With r2SCAN, we obtain for hexagonal MnAl2Si (10-11) [No. 194] a surface energy γ of 1.54 J/m².

Calculations on the (100) surface of Sc3Al5O12 [Ia-3d] with r2SCAN yield a surface energy γ of 1.82 J/m².

With r²SCAN+rVV10, we obtain for orthorhombic Na3AlAs2 [No. 72] an E_f of -0.65 eV per atom.

Calculations on orthorhombic ordered Cu2Te2.5S0.5 (021) [No. 59] with r2SCAN yield a vacuum work function of 4.89 eV.

With phonons alone in r²SCAN, at 300 K, we obtain for cubic Mo (molybdenum) [No. 229] an electronic mean free path ℓ at T = 300 K from r²SCAN, with any spin–orbit coupling correction included of 13.1 nm and a phonon-limited electrical resistivity at 300 K (r2SCAN, including any spin-orbit correction) of 5.46 μΩ-cm.

Calculations on trigonal LaYO3 (lanthanum yttriate) [No. 156] with HSE06 yield a calculated min. direct gap of 5.98 eV and a calculated band gap with SOC of 5.51 eV.

Calculations on TiTc2Sb [Fm-3m] with the Boltzmann equation for a metal (r²SCAN, scaled by Ziman's formula, with PBEsol's spin-orbit correction) yield a Ziman resistivity ρe-ph at T = 77 K (r²SCAN plus SOC correction, if any) of 1.48 μΩ-cm.

With HSE06, we obtain for β′-arsenic(III) telluride [No. 11] a calculated bandgap energy of 0.62 eV. In experiments on As2Te3 (amorphous), the optical gap is 0.83 eV (300 K, liquid quenched).